When MgMn4Be10As10 (space group C2/m) is calculated with MS2, the largest atomic moment is 4.27 μB, the magnetisation is 0.00 T and the lead of parallel spins over the best other order is -39 meV per magnetic atom.